First-principles data

Ca14Ac7P6NI28 (P3), gap: HSE06, wavelength: 589, thickness: 500
functional: an independent-particle absorption spectrum (r2SCAN, shifted to HSE06's gap)
calculated optical absorption edge minus bandgap: 0.06 eV
589 nm refractive index: 2.22
birefringence at 589 nm: 0.108

RbAgZrSeS<sub>2</sub> (No. 11), gap: HSE06, wavelength: 589, thickness: 500
functional: an independent-particle absorption spectrum (r2SCAN, shifted to HSE06's gap)
calculated optical absorption edge minus bandgap: 0.91 eV
589 nm refractive index: 2.89
birefringence at 589 nm: 0.517

Rb<sub>2</sub>GdScO<sub>4</sub> (No. 10), gap: HSE06, wavelength: 589, thickness: 500
functional: an independent-particle absorption spectrum (r2SCAN+rVV10, shifted to HSE06's gap)
calculated optical absorption edge minus bandgap: 0.26 eV
589 nm refractive index: 1.92
birefringence at 589 nm: 0.084

Ga8Ti8O27S (P1), gap: HSE06, wavelength: 589, thickness: 500
functional: an independent-particle absorption spectrum (r2SCAN, shifted to HSE06's gap)
calculated optical absorption edge minus bandgap: 0.05 eV
589 nm refractive index: 2.03
birefringence at 589 nm: 0.149

Ba<sub>7</sub>SrPb<sub>6</sub>Ti<sub>2</sub>O<sub>24</sub> (No. 155), gap: HSE06, wavelength: 589, thickness: 500
functional: an independent-particle absorption spectrum (r2SCAN, shifted to HSE06's gap)
calculated optical absorption edge minus bandgap: 0.37 eV
589 nm refractive index: 2.52
birefringence at 589 nm: 0.016

CoSc<sub>2</sub>O<sub>4</sub> (No. 227), gap: HSE06, wavelength: 589, thickness: 500
functional: an independent-particle absorption spectrum (r2SCAN+U, shifted to HSE06's gap)
calculated optical absorption edge minus bandgap: 0.17 eV
589 nm refractive index: 2.01
birefringence at 589 nm: 0.001